DFT results

amorphous SiO2 (4.1 F nm⁻²), ligand transfer F* + Zn(CH3)2 → CH3* + ZnF(CH3), which hands CH3 to a top Si atom (originally bonded to 3 O and 1 F), 1.45 nm² slab cell by r²SCAN+rVV10 (remark: one patch of a glass that a learned potential made; the surface is metastable, as it has a lower form) → zero-point energy correction to the activation barrier, relative to the adsorbed state 0.00 eV, difference in zero-point vibrational energy between the transition state and the separated reactants 0.03 eV, zero-point energy contribution to the adsorption energy prior to reaction 0.03 eV, ZPE(separated products) − ZPE(separated reactants) 0.03 eV